DFT results

* NiSi (nickel silicide) [Pnma], P at a vacancy trap on the Si sublattice, P next to 6 Ni and 2 Si: r²SCAN+rVV10 on rescaled r²SCAN geometries (remark: not checked against measurements) ZPE-uncorrected E$_{bind}$(P_i–vacancy) with attraction taken as positive 4.45 eV, E$_{b}$(P–vacancy) for interstitial P (positive = bound, incl. r²SCAN ZPE) 4.45 eV
* aqueous conversion of [WOF2(OH)(H2O)2] (distorted octahedral, doublet) to [WOF2(OH)(H2O)] (trigonal bipyramidal, doublet), balanced by liquid water: ωB97M-V/SMD//B3LYP-D4 with no outer waters (remark: not checked against measurements) change in standard Gibbs free energy at 25 °C 7.6 kJ/mol
* WSi$_{2}$ (tungsten silicide) [I4/mmm], substitutional gold impurity at the silicon site (Au$_{\mathrm{Si}}$), rich limits set by the pure elements or spontaneous vacancies, ignoring other compounds: RPBE on r²SCAN geometries (remark: not checked against measurements; may not be converged with the cell's size) solution energy of Au under W-rich conditions, relative to bulk Au 1.95 eV, solution energy of Au under Si-rich conditions, relative to bulk Au 2.40 eV
* CsCl-type RuAl Σ3 (111)[1-10] symmetric tilt boundary with S replacing Ru, 1.62 solute atoms per nm²: DFT-PBEsol (remark: not checked against measurements) ΔE$_{seg}$, most stable site, referenced to the like site in bulk RuAl (negative for binding) -1.39 eV
* isolated neutral O–Sr atom pair, lowest electronic state found, relative to the separate atoms: scalar-relativistic ωB97M-V (remark: not checked against measurements) V(r = 1 Å) 42.40 eV, V(r = 1.1 Å) 24.03 eV, V(r = 1.2 Å) 13.11 eV, V(r = 1.3 Å) 6.385 eV, V(r = 1.4 Å) 2.094 eV, V(r = 1.5 Å) -0.683 eV
* the reaction Al(N(CH3)2)3* + Ni(tmeda)Cl2* → Al(N(CH3)2)3Cl* + Ni(tmeda)Cl* on Al/Ni-terminated NiAl(110), tmeda: tetramethylethylenediamine: RPBE//rev-vdW-DF2 (remark: only an estimate, as no saddle converged) activation barrier with respect to the separately adsorbed reactants 0.94 eV
* fluorinated (-111)-oriented slab of monoclinic ZrO$_{2}$ with 18.0 × 10¹⁴ fluorine atoms per cm², ligand transfer F* + AlCl(CH3)2 → CH3* + AlFCl(CH3), which hands CH3 to a top Zr atom (originally bonded to 5 F and 3 O), 1.33 nm² cell: r²SCAN+rVV10 (remark: the starting site has a lower form; the surface is metastable, as it has a lower form) ΔE$_{ZPE}$ for the barrier measured from the adsorbed state -0.01 eV, zero-point energy correction to the transition-state energy, relative to the separated reactants 0.05 eV, zero-point vibrational energy correction to the adsorption energy before reaction 0.06 eV, ZPE correction to the reaction energy (separated reactants → separated products) 0.00 eV
* non-crystalline In-Ga oxide of metal composition In:Ga = 1:1, O atom (bonded to 1 In and 2 Ga; 2.85 Å from the defect) at interstitial H (charge -1; as H on metal; nearest metals In at 1.8 Å, Ga at 2.7 Å, In at 2.8 Å, Ga at 2.9 Å and Ga at 3.1 Å): DFT (r2SCAN) (remark: not checked against measurements; a learned potential made the glass; usually not the lowest form at this charge; without the cell's charged background, about 0.2 eV higher per unit of positive charge; with the core hole its sign may differ) initial-state O 1s core-level binding energy shift relative to the O average in the defect-free film -0.06 eV, initial-state O 1s core-level binding energy shift relative to the same atom in the defect-free structure -0.01 eV